Rh<sub>2</sub>HfYb [P4/mmm] was studied in r²SCAN, where its reflectance (450 nm) equals 36 %, its reflectance (550 nm) equals 47 %, its reflectance (633 nm) equals 53 % and its reflectance (650 nm) equals 54 %.